Computed values

formula	space group	case	theory	result	expt.
In₂AuSb₃	P3̄m1	-	DFT (PBEsol)	average DOS within approximately ±0.2 eV of the Fermi level 0.540 states/eV per atom	-
BaCo2SbAsO8	R3	on the lattice of BaCo2AsPO8	r2SCAN meta-GGA	largest atomic spin magnetic moment 2.652 μ_B	-
fcc cobalt	-	-	DFT (PBE)	magnetic moment per atom 1.65 Bohr magnetons per atom	saturation moment per atom = 1.7 μB (fcc, approximate value)
TiCr₃O₆	R3	-	PET-OMat-S (machine-learned potential)	GH 88.24 GPa; Hill-averaged Young's modulus 221.6 GPa; elastic tensor component C11 276.9 GPa; elastic tensor component C12 104.7 GPa; elastic tensor component C13 94.96 GPa; elastic tensor component C33 225.7 GPa	-